PbCdSnTe$_3$ (Imm2, #44)
functional: PET-OMat-S (machine-learned potential)
volume: 32.5 Å³/atom

Au$_4$Ag$_2$LiCd$_2$ (Cm, #8)
functional: hybrid DFT (HSE06)
calculated band-gap energy: 0.00 eV

ScS (P63/mmc)
functional: SCAN+rVV10
DOS near E$_F$ (about ±0.2 eV): 0.532 states/eV per atom
avg. Fermi velocity v$_F$: 4.383 10⁵ m/s

MgBiO$_3$ (R$\bar{3}$, #148)
functional: HISS+SOC
calculated smallest direct gap: 2.769 eV
directional harmonic mean hole mass ⟨1/m$_h$*⟩⁻¹: 1.473 mₑ

Cs$_2$Te$_3$ (Immm, #71), neutral cesium vacancy defect (VCs), cesium-rich, 35 atoms/cell
functional: DFT (r2SCAN)
formation energy: 2.82 eV

FeW$_3$ (Fm$\bar{3}$m, #225), (110)-oriented surface, slab thickness = 8.7 Å
functional: DFT (PBEsol)
surface energy γ: 3.24 J/m^2

CrWCN (P3m1, #156), (11$\bar{2}$0)-oriented surface, slab thickness = 4.2 Å
functional: optB86b-vdW
remark: doubtful: it includes the strain energy of another functional's geometry
surface energy γ: 3.58 J/m^2

MoPt$_2$Si$_3$ (Pmc2$_1$, #26)
functional: DFT (LDA)
DOS near E$_F$ (about ±0.4 eV): 0.217 states/eV per atom